Calculated properties

1. ordered Hf₀.₇₅Ti₀.₂₅O₂ (Amm2, #38): DFT-LDA length of lattice vector a 3.487 Å, unit cell dimension b 6.969 Å, c lattice constant 10.13 Å, mass density 9.594 g cm⁻³, mean NN distance 1.992 Å